Computed values

r2SCAN meta-GGA gives La2Y3Mg2 (space group Cmmm) a Curie Weiss temperature of 7.3 K.
r2SCAN+U predicts that EuSnS2 (space group P2_1/c) has a Curie Weiss temperature of 7.2 K.
r2SCAN meta-GGA predicts that Cr3B4 (space group Immm) (remark: The state that began with all its spins parallel has moments of quite other sizes, and lies 28 meV per spin above this order in r2SCAN, which is far less than in the model. So its spins don't follow the model, and none of these values can be relied on) has a Curie Weiss temperature of -239 K.
r2SCAN+U predicts that EuAuGe (space group Imm2) has a Curie Weiss temperature of 47 K.
r2SCAN meta-GGA gives WMn4Ru (space group F-43m) a Curie Weiss temperature of -1760 K.
r2SCAN+U+rVV10 gives Cs2AgCrCl6 (space group Fm-3m) a Curie Weiss temperature of -32 K.
r2SCAN meta-GGA predicts that Fe2NbIn (space group P4/mmm) has a Curie Weiss temperature of 219 K.
r2SCAN+U gives Eu2PdSi3 (space group P6/mmm) a Curie Weiss temperature of -41 K.
r2SCAN meta-GGA predicts that Ra4CeMn3O12 (space group R-3m) has a Curie Weiss temperature of -178 K.
r2SCAN+U predicts that RbEuSb (space group P4/nmm) has a Curie Weiss temperature of -11 K.
r2SCAN meta-GGA gives AlVO3 (space group P1) a Curie Weiss temperature of -78 K.
r2SCAN+U gives Eu2ZnO2BrCl (space group I4mm) a Curie Weiss temperature of 16 K.
r2SCAN meta-GGA gives WCoRu (space group Ima2) a Curie Weiss temperature of 14 K.
r2SCAN meta-GGA gives NbVCo (space group Imma) a Curie Weiss temperature of 10 K.
r2SCAN meta-GGA predicts that Cs2CuPdCl6 (space group I4/mmm) has a Curie Weiss temperature of 51 K.
r2SCAN meta-GGA gives ScTi3Sb2 (space group I4mm) a Curie Weiss temperature of 26 K.
r2SCAN meta-GGA gives CaFeIrSi2 (space group I-4m2) a Curie Weiss temperature of -424 K.
r2SCAN+U gives EuCd2Sb2 (space group P-3m1) a Curie Weiss temperature of -0.090 K. In experiments on it, the Curie-Weiss temperature is 5.4 K (powder, ESR intensity).
r2SCAN meta-GGA predicts that PdRuO4 (space group Cmmm) has a Curie Weiss temperature of -190 K.
r2SCAN meta-GGA gives HfMn4Al8 (space group I4/mmm) a Curie Weiss temperature of 21 K.
r2SCAN+U gives Eu2Cu6P5 (space group I4/mmm) a Curie Weiss temperature of 34 K.
r2SCAN+U predicts that ordered Cs0.5K0.5EuSb (space group P4mm) has a Curie Weiss temperature of -12 K.
r2SCAN meta-GGA gives NiAl2Se4 (space group R-3m) a Curie Weiss temperature of -156 K.
r2SCAN meta-GGA gives NiRhO4 (space group Cmmm) a Curie Weiss temperature of 245 K.